DFT results

Task: estimate the DD-PBE0 on HSE06 geometries result for the nitrogen–zinc complex (N$_{O}$–Zn$_{Sn}$) in tetragonal rutile O$_{2}$Sn (charge 0, spin 1/2, about C1 symmetry, nucleus: Sn with 5 O at 2.02 to 2.11 Å and 1 N at 2.16 Å, 2.16 Å from the atom with the most spin) (remark: the isotropic part lacks core polarization).
Answer: isotropic component of the tin-119 hyperfine tensor 299 MHz and anisotropic part (A∥ − a)/2 of the ¹¹⁹Sn hyperfine interaction 9.29 MHz

Task: estimate the hybrid DFT (HSE06) result for Cd on Ga's site next to Sn on Ga's site in wurtzite GaN in P63mc (charge +1, spin 1/2, about Cs symmetry, nucleus: Sn with 4 N at 2.02 to 2.05 Å, part of the defect, 5.2 Å from the atom with the most spin) (remark: the isotropic part lacks core polarization).
Answer: isotropic component of the tin-119 hyperfine tensor 34.4 MHz and anisotropic part (A∥ − a)/2 of the ¹¹⁹Sn hyperfine interaction -3.67 MHz